First-principles data

amorphous In-Zn oxide (In:Zn = 1:5), O atom (bonded to 1 In and 4 Zn; 3.58 Å from the defect) at an O vacancy (charge +2; the missing O was bonded to 2 In and 2 Zn; nearest metals In at 2.4 Å, In at 2.5 Å, Zn at 2.6 Å, Zn at 2.6 Å and Zn at 3.4 Å) by HSE06 on r2SCAN geometries (remark: such values missed their lab check; a learned potential made the glass) → quadrupole coupling C_Q of ¹⁷O 2.97 MHz
amorphous oxide of In and Ga in the atomic ratio 2:1, O atom (bonded to 1 In and 2 Ga at 1.88 to 2.22 Å), pristine structure from quench run 7 by r2SCAN with semicore states (remark: such values missed their lab check; a learned potential made the glass) → quadrupole coupling C_Q of ¹⁷O 2.87 MHz
amorphous In-Ga-Zn oxide (In:Ga:Zn = 2:3:1), O atom (bonded to 2 In and 1 Ga; 2.82 Å from the defect) at interstitial H (charge -1; as a hydroxyl; nearest metals Ga at 2.3 Å, In at 2.8 Å, In at 2.8 Å, In at 2.9 Å and Ga at 2.9 Å) by LAK on r2SCAN geometries (remark: such values missed their lab check; a learned potential made the glass; metals trap two of the electrons, and in HSE06 such forms are almost never as stable as charge +1; includes a lasting rearrangement of the glass) → quadrupole coupling C_Q of ¹⁷O 3.85 MHz
amorphous oxide of In and Ga in the atomic ratio 1:5, O atom (bonded to 1 In and 2 Ga at 1.84 to 2.15 Å), pristine structure from quench run 6 by r2SCAN with semicore states (remark: such values missed their lab check; a learned potential made the glass) → quadrupole coupling C_Q of ¹⁷O 5.73 MHz
amorphous oxide of In and Ga in the atomic ratio 1:1, O atom (bonded to 2 In and 2 Ga; to 1 In and 2 Ga without the defect; 2.27 Å from the defect) at an O vacancy with one H 3.2 Å away (charge -1; as H on metal; the missing O was bonded to 1 In and 2 Ga; the metals nearest to the vacant site are In at 1.7 Å, Ga at 1.7 Å, Ga at 2.2 Å, Ga at 2.6 Å and Ga at 3.5 Å) by DFT-r2SCAN (remark: such values missed their lab check; a learned potential made the glass; metals trap two of the electrons, and in HSE06 such forms are almost never as stable as charge +1; includes a lasting rearrangement of the glass) → quadrupole coupling C_Q of ¹⁷O -2.16 MHz, field-gradient asymmetry η 0.71
amorphous In-Ga-Zn oxide (In:Ga:Zn = 5:1:6), O atom (neighbours In at 2.03 Å (which has 5 O), In at 2.08 Å (3 O), In at 2.09 Å (5 O); 2.55 Å from the defect) at an O vacancy (charge 0; the missing O was bonded to 3 In; nearest metals In at 1.5 Å, In at 2.2 Å, In at 2.6 Å, In at 3.5 Å and Zn at 3.5 Å) by HSE06 on r2SCAN geometries (remark: such values missed their lab check; a learned potential made the glass; includes a lasting rearrangement of the glass) → quadrupole coupling C_Q of ¹⁷O 6.37 MHz, field-gradient asymmetry η 0.40
amorphous oxide of In and Ga in the atomic ratio 1:2, O atom (bonded to 1 In and 2 Ga; to 2 In and 2 Ga without the defect; 2.40 Å from the defect) at interstitial H (charge -1; as H on metal; nearest metals In at 1.7 Å, In at 2.3 Å, Ga at 3.0 Å, In at 3.1 Å and Ga at 3.1 Å) by HSE06 on r2SCAN geometries (remark: such values missed their lab check; a learned potential made the glass; usually not the lowest form at this charge) → quadrupole coupling C_Q of ¹⁷O -3.33 MHz
amorphous InGaZnO4, O atom (bonded to 1 In and 2 Ga; 3.67 Å from the defect) at interstitial H (charge +1; as a hydroxyl; nearest metals Ga at 2.5 Å, Ga at 2.5 Å, In at 2.8 Å, In at 2.8 Å and Ga at 3.2 Å) by DFT-r2SCAN (remark: such values missed their lab check; a learned potential made the glass; includes a lasting rearrangement of the glass) → quadrupole coupling C_Q of ¹⁷O 5.65 MHz, field-gradient asymmetry η 0.59
amorphous oxide of Ga and Zn in the atomic ratio 2:1, O atom (bonded to 3 Ga; 3.03 Å from the defect) at interstitial H (charge +1; as a hydroxyl; nearest metals Ga at 2.3 Å, Zn at 2.5 Å, Zn at 2.5 Å, Ga at 2.9 Å and Ga at 3.1 Å) by DFT-r2SCAN (remark: such values missed their lab check; a learned potential made the glass) → quadrupole coupling C_Q of ¹⁷O 5.22 MHz, field-gradient asymmetry η 0.45
amorphous In-Ga-Zn-O (In:Ga:Zn = 3:1:1), O atom (bonded to 2 In and 1 Ga at 1.87 to 2.16 Å) (the lower in coupling of 2 such), pristine structure from quench run 6 by LAK on r2SCAN geometries (remark: such values missed their lab check; a learned potential made the glass) → quadrupole coupling C_Q of ¹⁷O 2.48 MHz
amorphous oxide of In and Zn in the atomic ratio 1:2, O atom (bonded to 1 In and 3 Zn at 1.94 to 2.17 Å), pristine structure from quench run 4 by r2SCAN with semicore states (remark: such values missed their lab check; a learned potential made the glass) → quadrupole coupling C_Q of ¹⁷O 2.87 MHz
amorphous In-Ga-Zn-O (In:Ga:Zn = 2:1:2), O atom (bonded to 3 In and 1 Ga; 3.10 Å from the defect) at an O vacancy holding one H (charge +1; as H on metal; the missing O was bonded to 2 In and 1 Ga; nearest metals In at 2.0 Å, Ga at 2.0 Å, In at 2.1 Å, Ga at 3.2 Å and Zn at 3.6 Å) by LAK on r2SCAN geometries (remark: such values missed their lab check; a learned potential made the glass; includes a lasting rearrangement of the glass) → quadrupole coupling C_Q of ¹⁷O 2.60 MHz
amorphous In-Zn oxide (In:Zn = 5:1), O atom (bonded to 2 In and 2 Zn; 3.30 Å from the defect) at an O vacancy holding one H (charge +1; as H on metal; the missing O was bonded to 2 In and 2 Zn; nearest metals Zn at 1.9 Å, In at 2.2 Å, In at 2.3 Å, Zn at 2.7 Å and In at 3.8 Å) by DFT-r2SCAN (remark: such values missed their lab check; a learned potential made the glass) → quadrupole coupling C_Q of ¹⁷O 1.25 MHz, field-gradient asymmetry η 0.81
amorphous In-Ga-Zn-O (In:Ga:Zn = 3:2:1), O atom (bonded to 1 In and 2 Ga; 2.69 Å from the defect) at an O vacancy holding one H (charge +1; as H on metal; the missing O was bonded to 2 In and 2 Ga; nearest metals Ga at 1.8 Å, Ga at 2.1 Å, In at 2.5 Å, In at 2.6 Å and In at 3.6 Å) by DFT-r2SCAN (remark: such values missed their lab check; a learned potential made the glass) → quadrupole coupling C_Q of ¹⁷O 4.26 MHz, field-gradient asymmetry η 0.82
amorphous oxide of Ga and Zn in the atomic ratio 5:1, O atom (neighbours Ga at 1.80 Å (which has 4 O), Ga at 1.81 Å (4 O); 3.35 Å from the defect) at an O vacancy (charge 0; the missing O was bonded to 3 Ga; nearest metals Ga at 1.5 Å, Ga at 1.7 Å, Ga at 2.4 Å, Ga at 3.1 Å and Ga at 3.4 Å) by HSE06 on r2SCAN geometries (remark: such values missed their lab check; a learned potential made the glass) → quadrupole coupling C_Q of ¹⁷O -4.87 MHz, field-gradient asymmetry η 0.57
amorphous Ga-Zn oxide (Ga:Zn = 1:5), O atom (bonded to 4 Zn; to 5 Zn without the defect; 3.02 Å from the defect) at interstitial H (charge -1; as a hydroxyl; nearest metals Zn at 2.3 Å, Zn at 2.3 Å, Zn at 2.4 Å, Zn at 2.6 Å and Zn at 2.9 Å) by DFT-r2SCAN (remark: such values missed their lab check; a learned potential made the glass; it may ionize in a larger cell; metals trap two of the electrons, and in HSE06 such forms are almost never as stable as charge +1; includes a lasting rearrangement of the glass) → quadrupole coupling C_Q of ¹⁷O 1.58 MHz, field-gradient asymmetry η 0.27
amorphous Ga2O3, O atom (bonded to 3 Ga at 1.87 to 1.91 Å) (the higher in coupling of 2 such), pristine structure from quench run 7 by LAK on r2SCAN geometries (remark: such values missed their lab check; a learned potential made the glass) → quadrupole coupling C_Q of ¹⁷O 6.72 MHz
amorphous oxide of Ga and Zn in the atomic ratio 1:1, O atom (bonded to 3 Ga; to 2 Ga and 1 Zn without the defect; 3.12 Å from the defect) at interstitial H (charge -1; as H on metal; nearest metals Ga at 1.5 Å, Zn at 2.8 Å, Zn at 2.9 Å, Ga at 3.1 Å and Ga at 3.2 Å) by HSE06 on r2SCAN geometries (remark: such values missed their lab check; a learned potential made the glass; usually not the lowest form at this charge) → quadrupole coupling C_Q of ¹⁷O -5.49 MHz
amorphous In-Ga-Zn oxide (In:Ga:Zn = 1:3:6), O atom (neighbours Ga at 1.90 Å (which has 4 O), Zn at 1.97 Å (4 O), Zn at 2.03 Å (3 O), In at 2.17 Å (5 O); 2.61 Å from the defect) at an O vacancy (charge 0; the missing O was bonded to 1 Ga and 3 Zn; nearest metals Ga at 1.6 Å, Zn at 1.7 Å, Zn at 1.8 Å, Zn at 2.7 Å and Zn at 3.0 Å) by LAK on r2SCAN geometries (remark: such values missed their lab check; a learned potential made the glass) → quadrupole coupling C_Q of ¹⁷O 2.04 MHz, field-gradient asymmetry η 0.14
amorphous Ga-Zn oxide (Ga:Zn = 1:2), O atom (bonded to 1 Ga and 3 Zn; 3.42 Å from the defect) at an O vacancy (charge +2; the missing O was bonded to 4 Zn; nearest metals Zn at 2.4 Å, Zn at 2.5 Å, Zn at 2.7 Å, Zn at 2.8 Å and Zn at 3.2 Å) by HSE06 on r2SCAN geometries (remark: such values missed their lab check; a learned potential made the glass) → quadrupole coupling C_Q of ¹⁷O 3.27 MHz
amorphous In-Ga-Zn-O (In:Ga:Zn = 3:1:2), O atom (bonded to 1 In, 1 Ga and 1 Zn; 3.19 Å from the defect) at an O vacancy holding one H (charge +1; as H on metal; the missing O was bonded to 1 In and 2 Zn; nearest metals Zn at 1.9 Å, Zn at 2.0 Å, In at 2.1 Å, In at 3.3 Å and Ga at 3.4 Å) by DFT-r2SCAN (remark: such values missed their lab check; a learned potential made the glass) → quadrupole coupling C_Q of ¹⁷O 5.63 MHz, field-gradient asymmetry η 0.70
amorphous In-Ga-Zn-O (In:Ga:Zn = 4:1:1), O atom (of a hydroxyl; neighbours In at 2.09 Å (which has 6 O), In at 2.19 Å (5 O); H at 0.976 Å; 0.98 Å from the defect) at interstitial H (charge +1; as a hydroxyl; nearest metals Zn at 2.5 Å, In at 2.6 Å, In at 2.6 Å, In at 3.3 Å and Zn at 3.4 Å) by DFT-r2SCAN (remark: such values missed their lab check; a learned potential made the glass; the sign means little, as η is near 1) → quadrupole coupling C_Q of ¹⁷O -6.48 MHz, field-gradient asymmetry η 0.97
amorphous oxide of In and Ga in the atomic ratio 3:1, O atom (bonded to 3 In; 3.21 Å from the defect) at interstitial H (charge -1; as H on metal; nearest metals Ga at 1.6 Å, Ga at 2.9 Å, In at 2.9 Å, In at 3.0 Å and Ga at 3.2 Å) by HSE06 on r2SCAN geometries (remark: such values missed their lab check; a learned potential made the glass; usually not the lowest form at this charge) → quadrupole coupling C_Q of ¹⁷O 5.41 MHz
amorphous oxide of In and Zn in the atomic ratio 1:1, O atom (bonded to 1 In and 3 Zn at 1.97 to 2.11 Å), pristine structure from quench run 6 by r2SCAN with semicore states (remark: such values missed their lab check; a learned potential made the glass; the sign means little, as η is near 1) → quadrupole coupling C_Q of ¹⁷O 2.35 MHz